Computed values

formula  symmetry  system  expt.  functional  remark  result
CoNiSi4  R-3m, #166  -1.6% biaxial strain in the (0001) plane  -  DFT-PBEsol  -  a 3.709 Å; lattice parameter c 37.47 Å; density 5.133 g/cm3; mean distance to the closest neighbouring atom 2.270 Å; minimum distance from Co to its nearest neighbors 2.251 Å; d_max from Co to its first coordination shell 2.312 Å
GeSi6C  Pm  -  -  DFT-PBEsol  -  minimum distance from C to its nearest neighbors 1.978 Å; d_max from C to its first coordination shell 2.120 Å
Nb2CSi  Pmmn, #59  on the lattice of Hf2CSi  -  vdW-DF  -  density of states within about 0.2 eV of the Fermi energy 0.566 states/eV per atom
La2PbHfO6  R-3  at 8 GPa  -  DFT-PBE  -  electron effective mass m* 1.38 mₑ
MnCoNi6  P4/mmm, #123  -0.5% uniaxial strain along [001]  -  SevenNet-l3i5 (machine-learned potential)  -  mean atomic volume 11.1 A^3/atom
CuAu-ordered GaAlN2  -  -  -  HSE06@PBE  -  calculated direct band gap 4.176 eV
SnBiSbSe4  -  nanosheet  -  DFT-PBEsol  doubtful  ionization potential (IP) 5.47 eV
PdNi3SiGe3  Pm  -  -  DFT-r2SCAN  doubtful: it includes the strain energy of another functional's geometry  E_f -0.32 eV atom⁻¹
Hg2SSe  P-4m2, #115  -  -  DFT-PBEsol  without LO-TO splitting  highest phonon wavenumber at q = 0 (without LO–TO splitting) 227 cm^-1
BaCaTiO4  I4mm, #107  -  -  DFT-PBEsol  -  a 3.908 Å; lattice parameter c 12.69 Å; density 4.958 g/cm3; mean distance to the closest neighbouring atom 2.119 Å; minimum distance from Ba to its nearest neighbors 2.501 Å; d_max from Ba to its first coordination shell 2.790 Å
HfSiC2  R3m  -  -  DFT-PBE  -  mean atomic volume 13.3 A^3/atom
Sn3Si7  R3m, #160  -0.8% biaxial strain in the (0001) plane  -  PET-OMat-S (machine-learned potential)  without LO-TO splitting  highest phonon wavenumber at q = 0 (without LO–TO splitting) 467 cm^-1
KLaHf2O6  Amm2, #38  -  -  DFT-PBEsol  -  hole effective mass (harmonic mean over directions) 1.369 mₑ
zinc-blende SiGe  F-43m  +1.6% biaxial strain in the (001) plane  Si0.5Ge0.5 (alloy, amorphous): optical gap 1.43 eV (film, hydrogenated a-Si,Ge:H, about 50 at.% Ge, magnetron sputtered, Tauc plot)  GW (G₀W₀@PBE)  -  calculated bandgap 0.74 eV
ScTaGa2As2  F222, #22  -  -  PET-OMAD-S (machine-learned potential)  -  E_f -0.46 eV atom⁻¹
SiSn  R-3m, #166  -  -  DFT-PBE  -  mean atomic volume 27.7 A^3/atom
GaAl5P6  Pmm2, #25  -  -  DFT-r2SCAN  -  lowest zone-center optical phonon frequency (negative if imaginary) 87.04 cm^-1; ε∞ (isotropic average) 7.641; orientationally averaged refractive index in the long-wavelength limit 2.764
In3GaAl2N6  P3m1, #156  P3m1 order with 12% unlike pairs  -  DFT-PBEsol  -  hole effective mass (harmonic mean over directions) 0.483 mₑ; total energy minus that of the P3m1 configuration in which 25% of pairs are unlike -2.685 meV atom⁻¹
SnGeTeSe  P1, #1  -  -  DFT-PBE  -  E_f -0.23 eV atom⁻¹
Ge2Bi2Te5  R3m, #160  +1.5% biaxial strain in the (0001) plane  -  PBE0  doubtful: the step to a band edge, which was taken from another method's bands, may not hold here  calculated bandgap 0.74 eV
BBiO4  I-4, #82  -  -  AM05  -  calculated bandgap 0.98 eV
Zr2CN  R-3m, #166  +1% biaxial strain in the (0001) plane, other dimensions held  -  RPBE  -  calculated bandgap 0.00 eV
Mg4Se3Te  P3m1  -  -  DFT-r2SCAN  -  hole effective mass (harmonic mean over directions) 0.543 mₑ
Pd2GeSi2  I4/mmm, #139  on the lattice of Ni2GeSi2  -  DFT-PBEsol  -  mean distance to the closest neighbouring atom 2.358 Å; average of the 4 shortest interatomic distances from the Pd site 2.333 Å